Computed values

the protolytic elimination of CH₄ from Sn(CH₃)₄ + CH₃OH to form Sn(CH₃O)(CH₃)₃ in the gas phase was studied in transition-state theory with Eckart tunneling on CCSD(T)//ωB97X-D3(BJ) (remark: the same calculation in ωB97M-V missed its lab check on rates; its basis overbinds saddles with such heavy atoms, so the barrier is probably too low), where its log₁₀ of the second-order rate constant (cm³ molecule⁻¹ s⁻¹) in the infinite-pressure limit at 100 °C equals -32.3, its log₁₀ of the second-order rate constant (cm³ molecule⁻¹ s⁻¹) in the infinite-pressure limit at 200 °C equals -28.4, its log₁₀ of the second-order rate constant (cm³ molecule⁻¹ s⁻¹) in the infinite-pressure limit at 300 °C equals -25.8 and its log₁₀ of the second-order rate constant (cm³ molecule⁻¹ s⁻¹) in the infinite-pressure limit at 400 °C equals -23.9.
Within transition-state theory with Eckart tunneling on r²SCAN-D4//ωB97X-D3(BJ), the gas-phase protolysis Ru(C2H5)Cp(CO)2 + CH3CH2OH → Ru(CH3CH2O)Cp(CO)2 + C2H6 (remark: the same calculation in ωB97M-V missed its lab check on rates) is found to have a log₁₀ of the second-order rate constant (cm³ molecule⁻¹ s⁻¹) in the infinite-pressure limit at 100 °C of -39.6, a log₁₀ of the second-order rate constant (cm³ molecule⁻¹ s⁻¹) in the infinite-pressure limit at 200 °C of -34.5, a log₁₀ of the second-order rate constant (cm³ molecule⁻¹ s⁻¹) in the infinite-pressure limit at 300 °C of -31.2 and a log₁₀ of the second-order rate constant (cm³ molecule⁻¹ s⁻¹) in the infinite-pressure limit at 400 °C of -28.8.
Within transition-state theory with Eckart tunneling on ωB97M-V//ωB97X-D3(BJ), the gas-phase oxidative addition CuCp + HCl → CuHCpCl (remark: this method missed its lab check on rates; needs a change of spin, so may be far slower; may be far slower at low pressure; a path in another spin may be far faster) is found to have a log10 k (k in cm³ molecule⁻¹ s⁻¹, 100 °C, triplet path, high-pressure limit) of -33.7, a log10 k (k in cm³ molecule⁻¹ s⁻¹, 200 °C, triplet path, high-pressure limit) of -29.0, a log10 k (k in cm³ molecule⁻¹ s⁻¹, 300 °C, triplet path, high-pressure limit) of -25.9 and a log10 k (k in cm³ molecule⁻¹ s⁻¹, 400 °C, triplet path, high-pressure limit) of -23.7.
the protolytic elimination of CH₄ from BCl(CH₃)₂ + HCl to form BCl₂CH₃ in the gas phase was studied in transition-state theory with Eckart tunneling on PW6B95-D3(BJ)//ωB97X-D3(BJ) (remark: the same calculation in ωB97M-V missed its lab check on rates), where its log₁₀ of the second-order rate constant (cm³ molecule⁻¹ s⁻¹) in the infinite-pressure limit at 100 °C equals -28.2, its log₁₀ of the second-order rate constant (cm³ molecule⁻¹ s⁻¹) in the infinite-pressure limit at 200 °C equals -25.1, its log₁₀ of the second-order rate constant (cm³ molecule⁻¹ s⁻¹) in the infinite-pressure limit at 300 °C equals -23.0 and its log₁₀ of the second-order rate constant (cm³ molecule⁻¹ s⁻¹) in the infinite-pressure limit at 400 °C equals -21.5.
Within transition-state theory with Eckart tunneling on ωB97M-V//ωB97X-D3(BJ), the gas-phase protolysis Ti(N(CH3)2)3Cp + CH3OH → Ti(N(CH3)2)2(CH3O)Cp + HN(CH3)2 (remark: this method missed its lab check on rates) is found to have a log₁₀ of the second-order rate constant (cm³ molecule⁻¹ s⁻¹) in the infinite-pressure limit at 100 °C of -19.0, a log₁₀ of the second-order rate constant (cm³ molecule⁻¹ s⁻¹) in the infinite-pressure limit at 200 °C of -18.4, a log₁₀ of the second-order rate constant (cm³ molecule⁻¹ s⁻¹) in the infinite-pressure limit at 300 °C of -17.9 and a log₁₀ of the second-order rate constant (cm³ molecule⁻¹ s⁻¹) in the infinite-pressure limit at 400 °C of -17.5.
the gas-phase addition OsO4 + SiH2Cl2 → OsO3(SiH2ClO)Cl was studied in transition-state theory with Eckart tunneling on ωB97M-V//ωB97X-D3(BJ) (remark: not checked against measurements; may be far slower at low pressure), where its log₁₀ of the second-order rate constant (cm³ molecule⁻¹ s⁻¹) in the infinite-pressure limit at 100 °C equals -29.8, its log₁₀ of the second-order rate constant (cm³ molecule⁻¹ s⁻¹) in the infinite-pressure limit at 200 °C equals -26.5, its log₁₀ of the second-order rate constant (cm³ molecule⁻¹ s⁻¹) in the infinite-pressure limit at 300 °C equals -24.3 and its log₁₀ of the second-order rate constant (cm³ molecule⁻¹ s⁻¹) in the infinite-pressure limit at 400 °C equals -22.7.
Within transition-state theory with Eckart tunneling on r²SCAN-D4//ωB97X-D3(BJ), the formation of PtO(PF₃)₃ and N₂ from Pt(PF₃)₃ and N₂O by gas-phase O-atom transfer (remark: the same calculation in ωB97M-V missed its lab check on rates; needs a change of spin, so may be far slower; a path in another spin may be far faster; strong spin-orbit coupling is left out; a far lower saddle may exist) is found to have a log10 k (k in cm³ molecule⁻¹ s⁻¹, 100 °C, triplet path, high-pressure limit) of -45.4, a log10 k (k in cm³ molecule⁻¹ s⁻¹, 200 °C, triplet path, high-pressure limit) of -38.5, a log10 k (k in cm³ molecule⁻¹ s⁻¹, 300 °C, triplet path, high-pressure limit) of -34.0 and a log10 k (k in cm³ molecule⁻¹ s⁻¹, 400 °C, triplet path, high-pressure limit) of -30.8.
the gas-phase abstraction Nb((CH3)3CN)(N(CH3)2)3 + CH3 → Nb(CH3C(CH2)(CH3)N)(N(CH3)2)3 + CH4 was studied in transition-state theory with Eckart tunneling on ωB97M-V//ωB97X-D3(BJ) (remark: not checked against measurements), where its log₁₀ of the second-order rate constant (cm³ molecule⁻¹ s⁻¹) in the infinite-pressure limit at 100 °C equals -19.4, its log₁₀ of the second-order rate constant (cm³ molecule⁻¹ s⁻¹) in the infinite-pressure limit at 200 °C equals -18.2, its log₁₀ of the second-order rate constant (cm³ molecule⁻¹ s⁻¹) in the infinite-pressure limit at 300 °C equals -17.3 and its log₁₀ of the second-order rate constant (cm³ molecule⁻¹ s⁻¹) in the infinite-pressure limit at 400 °C equals -16.6.
Within transition-state theory with Eckart tunneling on ωB97M-V//ωB97X-D3(BJ), the gas-phase oxidative addition Ir(acac)(CO)2 + GeH4 → IrH(GeH3)(acac)(CO)2 (acac: acetylacetonate) (remark: this method missed its lab check on rates; may be far slower at low pressure) is found to have a log₁₀ of the second-order rate constant (cm³ molecule⁻¹ s⁻¹) in the infinite-pressure limit at 100 °C of -22.9, a log₁₀ of the second-order rate constant (cm³ molecule⁻¹ s⁻¹) in the infinite-pressure limit at 200 °C of -20.9, a log₁₀ of the second-order rate constant (cm³ molecule⁻¹ s⁻¹) in the infinite-pressure limit at 300 °C of -19.6 and a log₁₀ of the second-order rate constant (cm³ molecule⁻¹ s⁻¹) in the infinite-pressure limit at 400 °C of -18.6.
the gas-phase oxygen transfer TaHCp2 + N2O → TaH(O)Cp2 + N2 was studied in transition-state theory with Eckart tunneling on PBE0-D3(BJ)//ωB97X-D3(BJ) (remark: the same calculation in ωB97M-V missed its lab check on rates; needs a change of spin, so may be far slower; another path, which needs no crossing of spins, may set the rate; overstated, as the saddle lies below the reactants; strong spin-orbit coupling is left out; a far lower saddle may exist), where its log10(k_∞/cm³ molecule⁻¹ s⁻¹) at 100 °C on the singlet surface equals -14.6, its log10(k_∞/cm³ molecule⁻¹ s⁻¹) at 200 °C on the singlet surface equals -14.6, its log10(k_∞/cm³ molecule⁻¹ s⁻¹) at 300 °C on the singlet surface equals -14.6 and its log10(k_∞/cm³ molecule⁻¹ s⁻¹) at 400 °C on the singlet surface equals -14.6.
the gas-phase ligand exchange Mo((CH3)3CN)2(N(CH3)2)2 + SiH(CH3)3 → MoH((CH3)3CN)2(N(CH3)2) + Si(CH3)3(N(CH3)2) was studied in transition-state theory with Eckart tunneling on ωB97M-V//ωB97X-D3(BJ) (remark: not checked against measurements), where its log₁₀ of the second-order rate constant (cm³ molecule⁻¹ s⁻¹) in the infinite-pressure limit at 100 °C equals -27.0, its log₁₀ of the second-order rate constant (cm³ molecule⁻¹ s⁻¹) in the infinite-pressure limit at 200 °C equals -25.0, its log₁₀ of the second-order rate constant (cm³ molecule⁻¹ s⁻¹) in the infinite-pressure limit at 300 °C equals -23.6 and its log₁₀ of the second-order rate constant (cm³ molecule⁻¹ s⁻¹) in the infinite-pressure limit at 400 °C equals -22.6.
Within transition-state theory with Eckart tunneling on ωB97M-V//ωB97X-D3(BJ), the gas-phase reaction between IrH(CO)₄ and atomic Cl yielding Ir(CO)₄ and HCl by abstraction (remark: not checked against measurements; in ωB97M-V at 300 °C it's limited by collisions, so only an upper bound; overstated, as the saddle lies below the reactants; strong spin-orbit coupling is left out) is found to have a log₁₀ of the second-order rate constant (cm³ molecule⁻¹ s⁻¹) in the infinite-pressure limit at 100 °C of -9.4, a log₁₀ of the second-order rate constant (cm³ molecule⁻¹ s⁻¹) in the infinite-pressure limit at 200 °C of -9.4, a log₁₀ of the second-order rate constant (cm³ molecule⁻¹ s⁻¹) in the infinite-pressure limit at 300 °C of -9.3 and a log₁₀ of the second-order rate constant (cm³ molecule⁻¹ s⁻¹) in the infinite-pressure limit at 400 °C of -9.3.
the protolytic elimination of HCl from WCl₅I + HI to form WCl₄I₂ in the gas phase was studied in transition-state theory with Eckart tunneling on ωB97M-V//ωB97X-D3(BJ) (remark: this method missed its lab check on rates), where its log₁₀ of the second-order rate constant (cm³ molecule⁻¹ s⁻¹) in the infinite-pressure limit at 100 °C equals -29.5, its log₁₀ of the second-order rate constant (cm³ molecule⁻¹ s⁻¹) in the infinite-pressure limit at 200 °C equals -26.1, its log₁₀ of the second-order rate constant (cm³ molecule⁻¹ s⁻¹) in the infinite-pressure limit at 300 °C equals -23.8 and its log₁₀ of the second-order rate constant (cm³ molecule⁻¹ s⁻¹) in the infinite-pressure limit at 400 °C equals -22.2.
Within transition-state theory with Eckart tunneling on ωB97M-V//ωB97X-D3(BJ), the gas-phase silylation VCl4 + Si2Cl6 → V(SiCl3)Cl3 + SiCl4 (remark: not checked against measurements) is found to have a log₁₀ of the second-order rate constant (cm³ molecule⁻¹ s⁻¹) in the infinite-pressure limit at 100 °C of -47.0, a log₁₀ of the second-order rate constant (cm³ molecule⁻¹ s⁻¹) in the infinite-pressure limit at 200 °C of -40.3, a log₁₀ of the second-order rate constant (cm³ molecule⁻¹ s⁻¹) in the infinite-pressure limit at 300 °C of -35.9 and a log₁₀ of the second-order rate constant (cm³ molecule⁻¹ s⁻¹) in the infinite-pressure limit at 400 °C of -32.7.
Within transition-state theory with Eckart tunneling on r²SCAN-D4//ωB97X-D3(BJ), the protolytic elimination of HF from SiF₄ + HBr to form SiBrF₃ in the gas phase (remark: the same calculation in ωB97M-V missed its lab check on rates) is found to have a log₁₀ of the second-order rate constant (cm³ molecule⁻¹ s⁻¹) in the infinite-pressure limit at 100 °C of -33.1, a log₁₀ of the second-order rate constant (cm³ molecule⁻¹ s⁻¹) in the infinite-pressure limit at 200 °C of -28.7, a log₁₀ of the second-order rate constant (cm³ molecule⁻¹ s⁻¹) in the infinite-pressure limit at 300 °C of -25.8 and a log₁₀ of the second-order rate constant (cm³ molecule⁻¹ s⁻¹) in the infinite-pressure limit at 400 °C of -23.7.
the gas-phase protolysis RhCp(CO)2 + PH₃ → Rh(PH₂)(CO)₂ + CpH was studied in transition-state theory with Eckart tunneling on ωB97M-V//ωB97X-D3(BJ) (remark: this method missed its lab check on rates), where its log₁₀ of the second-order rate constant (cm³ molecule⁻¹ s⁻¹) in the infinite-pressure limit at 100 °C equals -29.2, its log₁₀ of the second-order rate constant (cm³ molecule⁻¹ s⁻¹) in the infinite-pressure limit at 200 °C equals -26.0, its log₁₀ of the second-order rate constant (cm³ molecule⁻¹ s⁻¹) in the infinite-pressure limit at 300 °C equals -23.8 and its log₁₀ of the second-order rate constant (cm³ molecule⁻¹ s⁻¹) in the infinite-pressure limit at 400 °C equals -22.3.
Within transition-state theory with Eckart tunneling on PBE0-D3(BJ)//ωB97X-D3(BJ), the gas-phase reaction of RhCl(CO)₂ with PH₃ giving the oxidative-addition product RhH(PH₂)Cl(CO)₂ (remark: the same calculation in ωB97M-V missed its lab check on rates; overstated, as the saddle lies below the reactants; may be far slower at low pressure; the pair may be trapped as a complex) is found to have a log₁₀ of the second-order rate constant (cm³ molecule⁻¹ s⁻¹) in the infinite-pressure limit at 100 °C of -9.4, a log₁₀ of the second-order rate constant (cm³ molecule⁻¹ s⁻¹) in the infinite-pressure limit at 200 °C of -9.7, a log₁₀ of the second-order rate constant (cm³ molecule⁻¹ s⁻¹) in the infinite-pressure limit at 300 °C of -10.2 and a log₁₀ of the second-order rate constant (cm³ molecule⁻¹ s⁻¹) in the infinite-pressure limit at 400 °C of -10.6.